Cu<sub>4</sub>S (P-42<sub>1</sub>c) | SevenNet-l3i5 (machine-learned potential) (remark: doubtful) | energy of formation: 0.10 eV/atom
Nb<sub>3</sub>CrAl<sub>2</sub>Si<sub>2</sub> (P3m1) | MS0 | energy of formation: 0.08 eV/atom
WV<sub>2</sub>CrN<sub>4</sub> (Cmmm) | N12 | energy of formation: -0.50 eV/atom
Sn<sub>5</sub>Se<sub>6</sub> (R-3m) | SCAN (remark: doubtful: it includes the strain energy of another functional's geometry) | energy of formation: -0.36 eV/atom
In2Al3PAs4 (Imm2) | WC | energy of formation: -0.37 eV/atom
Li<sub>2</sub>Y<sub>2</sub>SiS<sub>6</sub> (Cc) | r²SCAN | energy of formation: -1.69 eV/atom
HfV3S5Te3 (P3m1) | DFT-LDA (remark: doubtful: it includes the strain energy of another functional's geometry) | energy of formation: -0.92 eV/atom
PtSe<sub>2</sub> (R-3m) | HSE06+D3(BJ) (remark: doubtful: it includes the strain energy of another functional's geometry) | energy of formation: -0.42 eV/atom
Zr<sub>2</sub>Sc<sub>4</sub>FeAs<sub>2</sub> (Amm2) | r²SCAN | energy of formation: -0.71 eV/atom
BiNiO<sub>3</sub> (R-3c) | SCAN (remark: doubtful: it includes the strain energy of another functional's geometry) | energy of formation: -1.12 eV/atom
CoNiMn2 (P-6m2) | AM05 (remark: doubtful: it includes the strain energy of another functional's geometry) | energy of formation: 0.01 eV/atom
Ba<sub>2</sub>Sc<sub>2</sub>O<sub>5</sub> (P4/mmm) | DFT-LDA | energy of formation: -3.47 eV/atom
Ba<sub>4</sub>ZrSn<sub>2</sub>RuO<sub>12</sub> (R-3m) | MACE-MPA-0+D3(BJ) (machine-learned potential) | energy of formation: -2.57 eV/atom
Hf<sub>3</sub>TiAu<sub>6</sub> (Amm2) | GGA-PBEsol | energy of formation: -0.53 eV/atom
Si<sub>3</sub>TeO<sub>8</sub> (C2) | MACE-MPA-0 (machine-learned potential) | energy of formation: -2.49 eV/atom
H8N2ClF (F-43m) | PET-MAD-S 1.6+D3(BJ) (machine-learned potential) | energy of formation: -0.76 eV/atom